Simulation summary

| Crystal | Symmetry | System | Method | Remark | Result |
|---|---|---|---|---|---|
| Sc₄Co₃Ga | P4/mmm | gallium-site lead, 1-in-4 replacement | GGA-PBEsol | - | mean density of states in a window of roughly ±0.4 eV centred on E_F 0.563 states/eV per atom; spin polarisation in the vicinity of the Fermi level 9.44 %; net spin magnetic moment per cell 3.383 Bohr magnetons; highest spin moment of any atom 0.514 Bohr magnetons |
| Hf₈Zn₁₁GaAl₁₂ | Fmmm | - | SOGGA | doubtful: the average over energy may be far from the value at the Fermi level itself, and can even change the other way | mean density of states in a window of roughly ±0.4 eV centred on E_F 0.281 states/eV per atom |
| Sc₉ZrIn₂ | P4/mmm | scandium-site hafnium (site 2 of 4), x_Hf = 11.1% | revTPSS | - | mean density of states in a window of roughly ±0.4 eV centred on E_F 1.298 states/eV per atom |
| MgLa₂Sn₉ | P4/mmm | neutral lanthanum vacancy, 24-atom host supercell | r²SCAN+SOC | - | mean density of states in a window of roughly ±0.4 eV centred on E_F 0.476 states/eV per atom |
| Zr₃NO | R3̄ | - | DFT-LDA | - | mean density of states in a window of roughly ±0.4 eV centred on E_F 0.455 states/eV per atom |
| PbCd₄Te₅ | I4/m | - | r²SCAN | - | mean density of states in a window of roughly ±0.4 eV centred on E_F 0.225 states/eV per atom |
| Y₃InN₂ | P6₃/mmc | neutral yttrium self-interstitial, 36-atom host supercell | HSE12s | - | mean density of states in a window of roughly ±0.4 eV centred on E_F 0.246 states/eV per atom |
| Rh₃Pt | Pm3̄m | - | HISS | - | mean density of states in a window of roughly ±0.4 eV centred on E_F 0.945 states/eV per atom |
| V₄AgTe₈ | I4̄m2 | neutral vanadium self-interstitial, 26-atom host supercell | GGA-PBEsol | - | mean density of states in a window of roughly ±0.4 eV centred on E_F 0.730 states/eV per atom; spin polarisation in the vicinity of the Fermi level 15.71 %; net spin magnetic moment per cell 13.51 Bohr magnetons; highest spin moment of any atom 1.991 Bohr magnetons |
| VPt3 | Pm-3m | Ag substituting for Pt, 1 in 24 | GGA-PBEsol | - | mean density of states in a window of roughly ±0.4 eV centred on E_F 0.988 states/eV per atom; spin polarisation in the vicinity of the Fermi level 70.36 %; net spin magnetic moment per cell 10.71 Bohr magnetons; highest spin moment of any atom 1.513 Bohr magnetons |
| SnGe2Si4 | P1 | Sb substituting for Sn (next to 1 Ge, 1 Si and 2 Sn), 1 in 4 | GFN1-xTB (tight binding) | - | mean density of states in a window of roughly ±0.4 eV centred on E_F 0.219 states/eV per atom |
| CoTeBr | Pmmn | neutral tellurium on the cobalt site, 24-atom host supercell | rVV10 | - | mean density of states in a window of roughly ±0.4 eV centred on E_F 0.554 states/eV per atom; net spin magnetic moment per cell 0.000 Bohr magnetons; highest spin moment of any atom 0.000 Bohr magnetons |
| MoPd2 | I4/mmm | - | r²SCAN | - | mean density of states in a window of roughly ±0.4 eV centred on E_F 0.715 states/eV per atom |
| K2BaTa3O9 | P-3m1 | neutral Ba interstitial, 30-atom cell | MS0 | - | mean density of states in a window of roughly ±0.4 eV centred on E_F 0.189 states/eV per atom |
| BaSrPdAl | R3m | aluminum-site indium, 1-in-7 replacement | HSE | - | mean density of states in a window of roughly ±0.4 eV centred on E_F 0.749 states/eV per atom |
| cubic perovskite BaNbO₃ | Pm3̄m | barium-site cesium, 1-in-8 replacement | HSE | - | mean density of states in a window of roughly ±0.4 eV centred on E_F 0.228 states/eV per atom |